Formula  Case  Functional  Remark  ¹⁷O C_Q [MHz]
amorphous In-Ga oxide (In:Ga = 1:2)  O atom (bonded to 2 In and 1 Ga at 1.83 to 2.09 Å), defect-free, quenched sample 2  LAK on r2SCAN geometries  such values missed their lab check; a learned potential made the glass  4.01
amorphous InGaZnO4  O atom (bonded to 2 In and 1 Ga; 2.74 Å from the defect) at an O vacancy (charge +2; the missing O was bonded to 1 In, 1 Ga and 1 Zn; nearest metals In at 2.1 Å, Ga at 2.3 Å, Zn at 2.4 Å, In at 3.0 Å and In at 3.4 Å)  HSE06 on r2SCAN geometries  such values missed their lab check; a learned potential made the glass  3.14
amorphous In-Ga-Zn-O (In:Ga:Zn = 1:3:6)  O atom (bonded to 1 In, 1 Ga and 1 Zn; 3.27 Å from the defect) at an O vacancy holding two H (charge +2; as one H on metal and a hydroxyl; the missing O was bonded to 1 In, 1 Ga and 1 Zn; nearest metals Ga at 2.1 Å, Zn at 2.5 Å, In at 2.7 Å, Zn at 3.3 Å and Ga at 3.5 Å)  LAK on r2SCAN geometries  such values missed their lab check; a learned potential made the glass  4.69
a-In-Ga-O (cation ratio In:Ga = 1:1)  O atom (bonded to 1 In and 3 Ga; 2.81 Å from the defect) at interstitial H (charge -1; as H on metal; nearest metals Ga at 1.5 Å, In at 1.9 Å, In at 3.1 Å, Ga at 3.2 Å and Ga at 3.2 Å)  LAK on r2SCAN geometries  such values missed their lab check; a learned potential made the glass; usually not the lowest form at this charge  -2.60